Simulation summary

r2SCAN predicts that Al₂SiCN₂ in Cmc2₁, #36 has a mass per unit volume of 3.24 g cm⁻³, an energy relative to the most stable decomposition products of 82 meV atom⁻¹ and a cohesive energy of 5.95 eV per atom.
r2SCAN+rVV10 predicts that ZnGa₄ in R3̄m, #166 has a heat of formation of 0.12 eV per atom.
r2SCAN gives Zr₃Ti₂MoN in Fd3̄m, #227 an incompressibility of 152 GPa.
r2SCAN+U gives NiAs₂O₄(210) surface in P4₂/mbc, #135 a γ_surf of 0.51 J/m2.